rev-vdW-DF2 gives CH2NH adsorbate on the silicon-terminated (112) face of tetragonal-phase WSi2 a d(C_ads–Si_surf), shortest of 1.93 angstrom, a d(N_ads–Si_surf), shortest of 1.75 angstrom, a d(C–H) in the adsorbate of 1.10 angstrom, a d(C–N) in the adsorbate of 1.47 angstrom and a d(N–H) in the adsorbate of 1.02 angstrom.